- Ba2Cu2O5 (barium copper oxide) [Pna2_1]: r2SCAN+U enthalpy of formation -1.74 eV atom⁻¹
- ilmenite-type MgSnO3: r2SCANh enthalpy of formation -2.31 eV atom⁻¹